Relaxed structures from a DFT study of the aqueous cleavage of the Si-O bond of Si(C6H5)(OH)2-OSiH3 (a cluster model of a low-k film or a silane's monolayer) by H3PO4; 3 further explicit waters

They can include metastable forms and fragments. Learned potentials proposed many of the starting structures.

The reactants' complex (6 C, 19 H, 10 O, 1 P and 2 Si atoms, singlet), relaxed in B3LYP-D4 in a continuum of water:
38
pbc="F F F"
O 1.691 -0.317 2.305
Si 1.421 -1.12 0.914
O -0.047 -1.899 0.948
C 1.337 -0.027 -0.576
C 1.006 -0.567 -1.835
C 0.943 0.247 -2.97
C 1.207 1.619 -2.862
C 1.534 2.171 -1.618
C 1.6 1.353 -0.487
O 2.613 -2.223 0.798
Si 3.566 -3.179 -0.146
O -2.109 -0.913 -0.35
P -2.798 0.352 0.294
O -1.669 1.405 0.593
O -3.654 0.036 1.468
O -3.628 0.962 -0.88
O -2.336 -0.505 3.805
O -2.25 1.565 -2.989
O -0.47 1.176 2.908
H 0.962 0.281 2.611
H -0.248 -2.538 1.65
H 0.791 -1.634 -1.937
H 0.691 -0.188 -3.94
H 1.159 2.256 -3.749
H 1.739 3.241 -1.531
H 1.855 1.797 0.479
H 2.768 -4.309 -0.68
H 4.669 -3.695 0.695
H 4.117 -2.387 -1.272
H -1.349 -1.312 0.169
H -1.199 1.339 1.487
H -3.094 1.207 -1.712
H -2.874 -0.234 4.564
H -2.904 -0.352 3.01
H -2.187 2.528 -3.1
H -1.33 1.27 -2.868
H -1.125 0.595 3.39
H -0.399 1.998 3.417

The products' complex (6 C, 19 H, 10 O, 1 P and 2 Si atoms, singlet), relaxed in B3LYP-D4 in a continuum of water:
38
pbc="F F F"
O 1.157 -1.173 1.583
Si 0.026 -0.017 1.439
O -0.78 0.141 2.864
C 0.684 1.573 0.785
C -0.126 2.726 0.769
C 0.337 3.917 0.205
C 1.62 3.974 -0.352
C 2.439 2.841 -0.339
C 1.975 1.649 0.227
O 0.316 -0.82 -2.502
Si 0.386 0.736 -3.074
O -1.169 -0.5 0.397
P -2.074 -1.688 -0.097
O -3.517 -1.352 0.394
O -1.646 -2.965 0.695
O -1.996 -1.818 -1.575
O 0.414 -4.229 -0.123
O 1.966 -2.108 -0.795
O -3.507 -0.456 2.818
H 1.571 -1.517 0.747
H -2.559 -0.229 2.961
H -1.133 2.694 1.195
H -0.303 4.803 0.199
H 1.982 4.906 -0.795
H 3.442 2.884 -0.771
H 2.624 0.77 0.228
H 1.822 1.072 -3.181
H -0.244 0.822 -4.417
H -0.305 1.68 -2.166
H -0.564 -1.189 -2.215
H -0.351 0.556 3.628
H -0.82 -3.475 0.346
H 0.214 -4.769 -0.904
H 1.053 -3.539 -0.434
H 1.454 -1.602 -1.479
H 2.887 -2.131 -1.095
H -3.706 -1.146 3.471
H -3.571 -1.023 1.364

An intermediate (6 C, 19 H, 10 O, 1 P and 2 Si atoms, singlet), relaxed in B3LYP-D4 in a continuum of water:
38
pbc="F F F"
O 0.996 -1.491 -1.649
Si 1.037 -1.027 -0.027
O 2.495 -0.723 0.766
C -0.558 -0.435 0.746
C -1.786 -0.989 0.335
C -2.997 -0.558 0.89
C -2.998 0.43 1.882
C -1.786 0.979 2.313
C -0.581 0.554 1.744
O 0.952 -2.67 0.53
Si 0.179 -3.58 1.637
O 1.288 2.291 -2.696
P 1.137 2.144 -1.137
O -0.249 2.727 -0.725
O 2.198 3.072 -0.501
O 1.33 0.716 -0.746
O 3.662 1.705 1.039
O -0.127 0.2 -3.449
O -2.114 1.397 -1.892
H 0.871 -2.447 -1.75
H 2.795 -1.47 1.303
H -1.805 -1.765 -0.436
H -3.939 -0.994 0.549
H -3.941 0.767 2.32
H -1.78 1.747 3.091
H 0.355 1.008 2.081
H 1.04 -4.741 1.985
H -1.109 -4.105 1.113
H -0.107 -2.821 2.884
H 0.791 1.549 -3.168
H -1.044 2.238 -1.159
H 2.836 2.565 0.159
H 3.252 0.799 0.986
H 3.582 1.975 1.967
H -0.181 -0.172 -4.342
H 0.275 -0.501 -2.869
H -2.411 0.736 -1.242
H -1.559 0.889 -2.53

An intermediate (6 C, 19 H, 10 O, 1 P and 2 Si atoms, singlet), relaxed in B3LYP-D4 in a continuum of water:
38
pbc="F F F"
O -1.944 -0.947 -0.666
Si -1.096 -0.172 0.54
O -1.829 0.358 1.931
C 0.616 0.408 0.102
C 1.274 -0.11 -1.028
C 2.566 0.311 -1.362
C 3.225 1.253 -0.565
C 2.586 1.774 0.566
C 1.29 1.356 0.893
O -1.822 1.501 -0.179
Si -2.952 2.52 0.548
O -0.557 -4.092 2.095
P -0.22 -3.118 0.88
O -0.993 -3.564 -0.308
O 1.328 -3.2 0.642
O -0.559 -1.689 1.354
O -0.902 2.168 -2.452
O 2.833 -1.512 1.902
O -1.66 -0.261 -3.33
H -1.81 -1.92 -0.691
H -1.813 -0.268 2.669
H 0.777 -0.849 -1.66
H 3.06 -0.099 -2.247
H 4.236 1.581 -0.823
H 3.096 2.508 1.195
H 0.801 1.779 1.775
H -4.169 1.759 0.892
H -2.377 3.186 1.734
H -3.263 3.532 -0.489
H -0.059 -3.921 2.914
H -1.428 1.797 -1.089
H 1.905 -2.538 1.159
H 0.068 2.185 -2.408
H -1.129 1.327 -2.932
H 2.502 -0.612 1.731
H 2.774 -1.618 2.865
H -1.831 -0.541 -2.399
H -2.527 -0.273 -3.764

A reactant or product on its own (6 C, 9 H, 6 O, 1 P and 1 Si atoms, singlet), relaxed in B3LYP-D4 in a continuum of water:
23
pbc="F F F"
O 0.933 -1.227 4.008
P 0.78 -0.677 2.654
O 0.902 0.897 2.517
O 1.867 -1.316 1.696
O -0.622 -0.937 2.023
Si -1.587 -0.393 0.767
O -2.523 -1.714 0.54
O -2.412 0.926 1.252
C -0.536 0.071 -0.667
C -0.276 1.416 -0.995
C 0.582 1.738 -2.05
C 1.197 0.721 -2.789
C 0.95 -0.62 -2.475
C 0.089 -0.943 -1.423
H 1.722 1.285 2.871
H 1.895 -0.975 0.783
H -3.188 -1.703 -0.165
H -3 0.884 2.022
H -0.746 2.219 -0.423
H 0.773 2.785 -2.296
H 1.87 0.974 -3.612
H 1.428 -1.416 -3.052
H -0.096 -1.995 -1.19
